| Compound | Method | Remark | E_vac − E_F [eV] |
|---|---|---|---|
| Cu(100) with Mn in a quarter of its top layer | DFT (PBEsol) | the added element's arrangement is assumed | 4.43 |